[r²SCAN on HSE06 geometries] monoclinic HfO2 [P21/c], Pd on Hf's site, charge -3, spin 1/2, about C1 symmetry, nucleus: O with 4 Hf at 2.08 to 2.32 Å, 4.56 Å from the atom with the most spin: ¹⁷O quadrupolar coupling constant C_Q = -0.71 MHz, Voronoi spin population of the atom = 0.007 electrons
[PBEsol on HSE06 geometries] alpha-Al₂O₃, Bi dopant on an Al site, charge +1, spin 1/2, about C3 symmetry, nucleus: O with 3 Al at 1.84 to 1.98 Å and 1 Bi at 2.08 Å, 2.08 Å from the atom with the most spin, mean of 3 alike (remark: the sign means little, as η is near 1): ¹⁷O quadrupolar coupling constant C_Q = 2.51 MHz